First-principles data

Crystal & Space group & Theory & Result \\
\hline
VPt4Se8Te2 & P3m1 & PBEsol+DMFT & largest local d moment surviving at long times in the paramagnet 1.848 Bohr magnetons; instantaneous d-shell moment (maximum over sites) 2.419 Bohr magnetons; quasiparticle mass enhancement 2.650 \\
orthorhombic Al1 Co1 Y1 & Pnma, no. 62 & r2SCAN & calculated density 5.442 g/cm³; mean NN distance 2.533 Å; cell length a 7.182 Å; b 4.480 Å; length of lattice vector c 6.632 Å; mean Y-site bond distance (CN = 10) 2.984 Å \\